At the r²SCAN level, a MnPd3O8(01-12) slab (#166) shows a surface energy per unit area of 1.31 J m-2.
According to r²SCAN, a Zr3TaSi2(1 1 1) slab (#42) has a surface energy per unit area of 2.18 J m-2.